3-hexyne adsorbed on amorphous SiO₂ surface bearing 4.1 OH groups per nm² (10 Pa gas pressure, 1.45 nm² cell) was studied in transition-state theory on ωB97M-V//r2SCAN+rVV10 (remark: not checked against measurements; one patch of a glass that a learned potential made; the slab has a lower form), where its log10 θeq of the intact molecule at 250 °C, neglecting reactions equals -4.9.
HfCl4 adsorbed on a full inhibitor layer of HCOOH (bound by HCOOH → CHO2* + ½ H2; 6.7 per nm²) on bare Cu(111) (1.48 nm² cell, gas at 10 Pa) was studied in transition-state theory on optB88-vdW//r2SCAN+rVV10 (remark: not checked against measurements; the inhibitors move aside, over an unknown barrier; with estimated vibrations), where its log10 θeq of the intact molecule at 250 °C, neglecting reactions equals 0.0.
Within transition-state theory on rev-vdW-DF2//r2SCAN+rVV10, Co(CO)3(NO) adsorbed on a-Si₃N₄ with an areal density of 4.3 per nm² for NH₂ and 4.3 per nm² for NH (10 Pa gas pressure, 1.16 nm² cell) (remark: not checked against measurements; one patch of a glass that a learned potential made; the reference surface relaxed to a lower form; the slab has a lower form) is found to have a log10 θeq of the intact molecule at 250 °C, neglecting reactions of -9.6.
(cyclopentadienyl)tris(dimethylamido)hafnium adsorbed on a full inhibitor layer of (dimethylamino)trimethylsilane (bound by SiMe3(NMe2) → SiC5H14N* + ½ H2; 1.9 per nm²), less one molecule per cell, on bare ruthenium(0001) (10 Pa gas pressure, 1.57 nm² cell) was studied in transition-state theory on rev-vdW-DF2//r2SCAN+rVV10 (remark: not checked against measurements; with estimated vibrations), where its log10 θeq of the intact molecule at 250 °C, neglecting reactions equals -2.6.
Within transition-state theory on r2SCAN+rVV10, MoCl5 adsorbed on a full inhibitor layer of pivalic acid (bound by tBuCOOH → C5H9O* + O* + ½ H2; 2.6 per nm²) on bare Mo(110) (1.54 nm² cell, gas at 10 Pa) (remark: not checked against measurements; it binds more strongly between the inhibitors; the adsorbed precursor is ionized, so this holds only at about one per cell; with estimated vibrations) is found to have a log10 θeq of the intact molecule at 400 °C, neglecting reactions of -5.3.
MoOCl4 adsorbed on a full inhibitor layer of bis(dimethylamino)dimethylsilane (bound by SiMe2(NMe2)2 + H* → SiC4H12N* + C2H7N; 1.8 per nm²) on amorphous Al₂O₃ surface bearing 7.2 OH groups per nm² (10 Pa gas pressure, 1.11 nm² cell) was studied in transition-state theory on r2SCAN+rVV10 (remark: not checked against measurements; one patch of a glass that a learned potential made; the slab has a lower form; with estimated vibrations), where its log10 θeq of the intact molecule at 400 °C, neglecting reactions equals -8.0.
(cyclopentadienyl)trimethoxohafnium adsorbed on a full inhibitor layer of bis(dimethylamino)dimethylsilane (bound by SiMe2(NMe2)2 + H* → SiC4H12N* + C2H7N; 1.7 per nm²), less one molecule per cell, on amorphous HfO₂ surface bearing 6.7 OH groups per nm² (10 Pa gas pressure, 1.19 nm² cell) was studied in transition-state theory on ωB97M-V//r2SCAN+rVV10 (remark: not checked against measurements; one patch of a glass that a learned potential made; with estimated vibrations), where its log10 θeq of the intact molecule at 250 °C, neglecting reactions equals 0.0.
Within transition-state theory on rev-vdW-DF2//r2SCAN+rVV10, benzoic acid adsorbed on bare tungsten(110) (10 Pa gas pressure, 1.13 nm² cell) (remark: this method missed its lab check on desorption) is found to have a log10 θeq of the intact molecule at 250 °C, neglecting reactions of 0.0.
Within transition-state theory on optB88-vdW//r2SCAN+rVV10, MoOCl4 adsorbed on a full inhibitor layer of acetylacetone (enol) (bound by Hacac → C5H7O2* + ½ H2; 3.4 per nm²) on bare TiN(100) (1.78 nm² cell, gas at 10 Pa) (remark: not checked against measurements; each molecule is taken to wait as the bound ion; its electronic state is in doubt; the adsorbed precursor is ionized, so this holds only at about one per cell; with estimated vibrations) is found to have a log10 θeq of the intact molecule at 400 °C, neglecting reactions of 0.0.
Within transition-state theory on optB88-vdW//r2SCAN+rVV10, MoCl5 adsorbed on a full inhibitor layer of ethanol (bound by EtOH → C2H5O* + ½ H2; 4.2 per nm²) on bare platinum(111) (10 Pa gas pressure, 1.67 nm² cell) (remark: not checked against measurements; the reference layer relaxed to a lower form; with estimated vibrations) is found to have a log10 θeq of the intact molecule at 400 °C, neglecting reactions of -7.8.
Within transition-state theory on r2SCAN+rVV10, tricarbonyl(trimethylenemethane)ruthenium adsorbed on a full inhibitor layer of acetylacetone (enol) (bound by Hacac + OH* → C5H7O2* + H2O; 3.1 per nm²) on amorphous Ta2O5 with 4.7 OH per nm² (1.27 nm² cell, gas at 10 Pa) (remark: not checked against measurements; one patch of a glass that a learned potential made; the slab has a lower form; with estimated vibrations) is found to have a log10 θeq of the intact molecule at 250 °C, neglecting reactions of -7.5.